DFT results

When the In_{Si} defect in 3C-SiC (charge state -1, free-carrier scattering neglected, defect concentration 1 × 10²⁰ cm⁻³) is calculated with r2SCAN + T-matrix and Boltzmann transport (remark: this method missed its lab check on dopants that give free carriers; the defect's scattering is probably a little low; may not be converged in the phonon mesh), the lattice thermal conductivity κ_L at 200 K is 277 W/(m K), the lattice thermal conductivity κ_L at 400 K is 170 W/(m K) and the lattice thermal conductivity κ_L at 600 K is 123 W/(m K).